First-principles data

formula & symmetry & system & method & remark & result \\
\hline
freestanding Hf$_{0.5}$Zr$_{0.5}$O$_{2}$ membrane with (101) faces and 6 cation layers, derived from the polar oIII polymorph (Pca2_1) & - & polar c axis, alternating Hf/Zr planes, 1 × (F⁻ added to the positive face, O → F on the negative face) per 37 Å² surface cell & PBEsol on r²SCAN+rVV10 geometries & not checked against measurements & surface energy (mean of both faces, relative to the crystal and free HF and H2O at 0 K) 0.97 J/m2; energy relative to the bulk monoclinic (P21/c) phase and free HF and H2O at 0 K 428.1 meV per cation; energy of the crystal that it was cut from relative to the bulk monoclinic (P21/c) phase 55.2 meV per cation; energy change from the bare film (per pair of charges put on the faces, taking up HF and giving off H2O, negative if favorable) -3.780 eV; vacuum level at the polarization's positive face minus that at its negative face -0.32 eV \\
unsupported (001) nanosheet comprising 3 cationic layers of m-ZrO$_{2}$ (P21/c) & - & unpassivated & LDA on r²SCAN+rVV10 geometries & not checked against measurements; it may have no barrier to the lower form; only metastable & surface energy (mean of both faces) 1.98 J/m2; energy relative to the bulk monoclinic (P21/c) phase 1107.8 meV per cation; magnitude of the difference between its faces' vacuum levels 0.23 eV \\
free-standing (100) film of 3 cation layers cut from body-centred tetragonal (P42/mnm) GaN & - & indexing cell: 5.5 × 5.5 × 3.2 Å, adsorbates: none & r²SCAN on r²SCAN+rVV10 geometries & not checked against measurements & surface energy (mean of both faces) 1.27 J/m2; energy relative to the bulk wurtzite (P63mc) phase 573.9 meV per cation; energy of the crystal that it was cut from relative to the bulk wurtzite (P63mc) phase 112.8 meV per cation; magnitude of the difference between its faces' vacuum levels 0.00 eV \\
unsupported (100) nanosheet comprising 6 cationic layers of m-HfO$_{2}$ (P21/c) & - & NH$_{3}$ coverage of 1 per 27 Å² on each side & PBEsol on r²SCAN+rVV10 geometries & not checked against measurements & surface energy (mean of both faces, relative to the crystal and free NH3 at 0 K) 0.87 J/m2; energy relative to the bulk monoclinic (P21/c) phase and free NH3 at 0 K 245.6 meV per cation; energy change from the bare film (per NH3 taken up, negative if favorable) -1.608 eV \\
tantalum trialuminide & I4/mmm & (211) face, outer planes as cut: Al/Ta/Al/Al at depths of 0.0/0.4/0.8/1.3 Å, axes: 3.8 × 3.8 × 8.6 Å & RPBE//rev-vdW-DF2 & not checked against measurements & surface energy (at mid-range chemical potentials) 1.99 J/m2 \\
freestanding ZnO thin film with (11$\bar{2}$0) orientation and 5 cation layers derived from the wurtzite structure (P63mc) & - & unpassivated & r²SCAN on r²SCAN+rVV10 geometries & not checked against measurements & surface energy (mean of both faces) 1.17 J/m2; energy relative to the bulk wurtzite (P63mc) phase 425.7 meV per cation; magnitude of the difference between its faces' vacuum levels 0.00 eV \\
β-Ga$_{2}$O$_{3}$(100) slab in vacuum (6 cation layers, bulk space group C2/m) & - & indexed with a = 12.2 Å, b = 3.0 Å, c = 5.8 Å, (2×1) slab, each surface with 4 adsorbed HF per 35 Å² & LDA on r²SCAN+rVV10 geometries & not checked against measurements & surface energy (mean of both faces, relative to the crystal and free HF at 0 K) -1.19 J/m2; energy relative to the bulk β (C2/m) phase and free HF at 0 K -218.3 meV per cation; energy change from the bare film (per HF taken up, negative if favorable) -1.082 eV \\
Al1 Mo3 & Pm$\bar{3}$n & (210) face, outer planes as cut: Mo/AlMo4/Mo/Al at depths of 0.0/0.6/1.1/1.7 Å & RPBE//rev-vdW-DF2 & not checked against measurements & surface energy (at mid-range chemical potentials) 2.77 J/m2 \\